Simulation summary

LAK on r2SCAN geometries gives an In atom (bonded to 5 O; 3.66 Å from the defect) at an O vacancy (charge +2; the missing O was bonded to 2 In and 1 Zn; nearest metals In at 2.4 Å, Zn at 2.5 Å, In at 2.6 Å, In at 3.3 Å and In at 3.6 Å) in a-In–Ga–Zn–O with cation ratio In:Ga:Zn = 10:1:1 (remark: such values missed their lab check, which had only other elements; a learned potential made the glass; the structure isn't a minimum in HSE06; includes a lasting rearrangement of the glass) a ¹¹⁵In quadrupolar coupling constant C_Q of 98 MHz.